DFT results

(110)-oriented Ru₄GeSi₃ surface (No. 123), 8.3 Å slab; r2SCAN; avg. NN distance r_NN: 2.480 angstrom; slab thickness between the outermost nuclei: 6.848 angstrom; minimum atomic pair distance r_min: 2.422 angstrom
BaZnIn₃ (No. 107); r2SCAN; cell length a: 4.780 angstrom; unit-cell edge length c: 12.00 angstrom; D_calc: 6.627 g/cc; avg. NN distance r_NN: 2.930 angstrom; minimum atomic pair distance r_min: 2.692 angstrom